- O-covered Mo(110) (0.50 ML, threefold sites, 2×1), surface Mo atom (bonded to O and 10 Mo, and to Cl of the adsorbate; 1.1 Å below the adsorbate-free surface's top heavy atom; one of 2 alike) beside intact adsorbed TaCl5, coverage 0.89 per nm²: RPBE ΔSCF on r2SCAN+rVV10 geometries (remark: its lab check passed, but had no case like this; at best metastable, as a reacted form is lower) core-level Mo 3d5/2 binding energy (from the Fermi level, calibrated to one measured line) 228.09 eV, core-level Mo 3d5/2 binding-energy shift (relative to the substrate's own line) 0.19 eV
- TiN(111) slab capped by a complete O plane in place of the next N plane, with one O–H bond per three capping O atoms, Mo atom (bonded to H and 5 Cl, and to Ti of the surface) of intact adsorbed MoCl5, coverage 1.08 per nm²: PBEsol ΔSCF on r2SCAN+rVV10 geometries (remark: its lab check passed, but had no case like this; an idealized termination; may be in another magnetic state; its calibration, in a metal, may not carry over; a bond of the surface opens; less sure for a transition metal in a compound) core-level Mo 3d5/2 binding energy (from the Fermi level, calibrated to one measured line) 228.16 eV